Calculated properties

hexagonal SrNiO₃ (No. 194), biaxially strained by +2.4% in the (112̄0) plane by r²SCAN+SOC (remark: doubtful) => electron effective mass m* 1.45 m₀
InAl₂P₃ (No. 12), P = 1.5 GPa by SCAN (remark: doubtful) => electron effective mass m* 0.24 m₀